## Sb₂AlP₂As (P3̄m1, no. 164)
WC results
average DOS within approximately ±0.2 eV of the Fermi level: 0.379 states/eV per atom

## PbO2 (C2/m), at 12 GPa
DFT-PBEsol results
average DOS within approximately ±0.2 eV of the Fermi level: 0.195 states/eV per atom

## RuCuGaAl (F4̄3m, no. 216), on the lattice of RuPdGaAl
r²SCAN+D3(BJ)-ATM results
average DOS within approximately ±0.2 eV of the Fermi level: 0.426 states/eV per atom
mean carrier speed at the Fermi energy: 6.692 10⁵ m/s

## MoGaAs (P4/nmm, no. 129)
DFT (LDA) results
average DOS within approximately ±0.2 eV of the Fermi level: 0.171 states/eV per atom

## La₃As₂Bi (P3̄m1, no. 164)
vdW-DF3-opt2 results
average DOS within approximately ±0.2 eV of the Fermi level: 0.203 states/eV per atom

## LuInOS (Cmme, no. 67)
r²SCAN+D3(BJ) results
average DOS within approximately ±0.2 eV of the Fermi level: 0.234 states/eV per atom

## YZr2N3 (I4/mmm)
DFT-PBEsol results
average DOS within approximately ±0.2 eV of the Fermi level: 0.266 states/eV per atom
free-carrier plasma energy averaged over all directions: 6.414 eV
ħω_p,ab: 6.723 eV
c-axis Drude plasma frequency: 5.746 eV
direction-averaged ρλ: 10.89 10⁻¹⁶ Ω m²
product of resistivity and electron mean free path in the ab plane: 10.14 10⁻¹⁶ Ω m²

## Zr₃MnO (Pm3̄m, no. 221)
r²SCAN+SOC results
average DOS within approximately ±0.2 eV of the Fermi level: 0.710 states/eV per atom
maximum site-projected spin moment: 3.876 μB
largest single-atom μ_orb (magnitude): 0.011 μB

## RuCoAl (Cmcm, no. 63)
rMGGAC results
average DOS within approximately ±0.2 eV of the Fermi level: 0.608 states/eV per atom
spin polarization around the Fermi energy: -45.79 %
maximum site-projected spin moment: 2.174 μB

## PtCoSi (F4̄3m, no. 216), on the lattice of PtPdSi
HSEsol results
average DOS within approximately ±0.2 eV of the Fermi level: 0.414 states/eV per atom
spin polarization around the Fermi energy: -23.03 %
maximum site-projected spin moment: 1.687 μB

## Ti₂MoCu (Fm3̄m, no. 225)
DFT-HSE06 results
average DOS within approximately ±0.2 eV of the Fermi level: 0.577 states/eV per atom
mean carrier speed at the Fermi energy: 4.673 10⁵ m/s

## ZrAuCu₂ (Pmm2, no. 25), on the lattice of ZrAuAg2
optB88-vdW results
average DOS within approximately ±0.2 eV of the Fermi level: 0.615 states/eV per atom
mean carrier speed at the Fermi energy: 4.397 10⁵ m/s

## Hf₂Ag (I4/mmm, no. 139)
DFT-HSE06 results
average DOS within approximately ±0.2 eV of the Fermi level: 0.301 states/eV per atom
mean carrier speed at the Fermi energy: 5.816 10⁵ m/s

## C11b HfPd₂
DFT-r2SCAN results
average DOS within approximately ±0.2 eV of the Fermi level: 0.561 states/eV per atom
mean carrier speed at the Fermi energy: 4.476 10⁵ m/s
free-carrier plasma energy averaged over all directions: 4.827 eV
ħω_p,ab: 5.185 eV
c-axis Drude plasma frequency: 4.017 eV
direction-averaged ρλ: 11.71 10⁻¹⁶ Ω m²

## HfPt (Pmma)
DFT (LDA) results
average DOS within approximately ±0.2 eV of the Fermi level: 0.773 states/eV per atom
mean carrier speed at the Fermi energy: 4.337 10⁵ m/s

## YRuGe₃ (I4mm, no. 107)
DFT-PBEsol results
average DOS within approximately ±0.2 eV of the Fermi level: 0.354 states/eV per atom
Voigt–Reuss–Hill shear modulus: 41.32 GPa
aggregate Young's modulus Y (VRH): 110.5 GPa
stiffness matrix element C11: 172.3 GPa
stiffness matrix element C12: 73.24 GPa
stiffness matrix element C13: 89.36 GPa

## EuMn₂P₂ (P3̄m1, no. 164)
DFT-r2SCAN results
average DOS within approximately ±0.2 eV of the Fermi level: 0.907 states/eV per atom
spin polarization around the Fermi energy: 6.22 %
maximum site-projected spin moment: 6.728 μB

## Mo₂IrRh (P4/mmm, no. 123)
DFT-PBEsol results
average DOS within approximately ±0.2 eV of the Fermi level: 0.532 states/eV per atom
mean carrier speed at the Fermi energy: 6.821 10⁵ m/s
Voigt–Reuss–Hill shear modulus: 179.4 GPa
aggregate Young's modulus Y (VRH): 453.3 GPa
stiffness matrix element C11: 458.8 GPa
stiffness matrix element C12: 272.6 GPa

## V₂Al₃ (C2/m, no. 12)
DFT (LDA) results
average DOS within approximately ±0.2 eV of the Fermi level: 0.414 states/eV per atom

## Hf6TeSe3 (Amm2), +1.5% biaxial strain in the (001) plane
DFT (LDA) results
average DOS within approximately ±0.2 eV of the Fermi level: 0.390 states/eV per atom

## In3NAs2 (P3m1), +2% biaxial strain in the (10-10) plane
DFT (LDA) results
average DOS within approximately ±0.2 eV of the Fermi level: 0.141 states/eV per atom
E_strained − E_unstrained: 6.680 meV per atom
mean in-plane normal stress in the tension-positive convention: 2.302 GPa

## Ti₃InAl₂ (P4/mmm, no. 123)
HISS results
average DOS within approximately ±0.2 eV of the Fermi level: 0.445 states/eV per atom

## Ba₂CuS₃ (Immm, no. 71)
DFT-r2SCAN results
average DOS within approximately ±0.2 eV of the Fermi level: 0.113 states/eV per atom

## ZrAl₂ (P6/mmm, no. 191)
WC+SOC results
average DOS within approximately ±0.2 eV of the Fermi level: 0.406 states/eV per atom

## CsCl-type CoSi (Pm-3m), -2.25% biaxial strain in the (001) plane
DFT-PBEsol results
average DOS within approximately ±0.2 eV of the Fermi level: 0.614 states/eV per atom
mean carrier speed at the Fermi energy: 3.647 10⁵ m/s
spin polarization around the Fermi energy: -24.97 %
maximum site-projected spin moment: 0.460 μB
E_strained − E_unstrained: -5.154 meV per atom
mean in-plane normal stress in the tension-positive convention: 0.817 GPa

## MgZrRu₄ (F4̄3m, no. 216), on the lattice of MgZrFe4
MS0 results
average DOS within approximately ±0.2 eV of the Fermi level: 0.805 states/eV per atom

## NbPdGa (P6̄m2, no. 187)
WC results
average DOS within approximately ±0.2 eV of the Fermi level: 0.710 states/eV per atom
mean carrier speed at the Fermi energy: 2.642 10⁵ m/s

## Ag₂Tl (Cm, no. 8)
DFT-PBEsol results
average DOS within approximately ±0.2 eV of the Fermi level: 0.371 states/eV per atom

## VTaSi (P4/nmm, no. 129)
DFT (LDA) results
average DOS within approximately ±0.2 eV of the Fermi level: 0.803 states/eV per atom

## ScNi2Si2 (I4/mmm)
DFT-HSE06 results
average DOS within approximately ±0.2 eV of the Fermi level: 0.460 states/eV per atom

## TaNb6Ag (Pm-3)
BLYP results
remark: doubtful: the average over energy may be far from the value at the Fermi level itself, and can even change the other way
average DOS within approximately ±0.2 eV of the Fermi level: 1.490 states/eV per atom

## α-Sn (Fd-3m), +0.8% uniaxial strain along [001]
DFT-r2SCAN results
average DOS within approximately ±0.2 eV of the Fermi level: 0.032 states/eV per atom
E_strained − E_unstrained: 0.331 meV per atom
axial stress under uniaxial loading (tensile positive): 0.364 GPa